According to r2SCAN+rVV10 with independent particles and HSE06's gap, at long wavelengths, CdZn2O3 (space group Imm2) (gap: HSE06, wavelength: 589, thickness: 500) has a long-wavelength refractive index (IPA) of 2.12 and an IPA birefringence Δn(0) in the static limit of 0.021.

According to r2SCAN+U with independent particles and r2SCAN+U's gap, at long wavelengths, MgV2O5 (space group Cmcm) (gap: own, wavelength: 589, thickness: 500) has a long-wavelength refractive index (IPA) of 2.04 and an IPA birefringence Δn(0) in the static limit of 0.236.

According to r2SCAN with independent particles and HSE06's gap, at long wavelengths, calcium zinc oxysulfide (space group P6$_{3}$mc, no. 186) (gap: HSE06, wavelength: 589, thickness: 500) has a long-wavelength refractive index (IPA) of 2.08 and an IPA birefringence Δn(0) in the static limit of 0.099.

At the r2SCAN+U with independent particles and HSE06's gap, at long wavelengths level, distrontium cerate (space group Pbam, no. 55) (gap: HSE06, wavelength: 589, thickness: 500) shows a long-wavelength refractive index (IPA) of 1.93 and an IPA birefringence Δn(0) in the static limit of 0.045.

At the r2SCAN with independent particles and HSE06's gap, at long wavelengths level, Hf$_{15}$SiO$_{32}$ (space group P1, no. 1) (gap: HSE06, wavelength: 589, thickness: 500) shows a long-wavelength refractive index (IPA) of 2.05 and an IPA birefringence Δn(0) in the static limit of 0.060.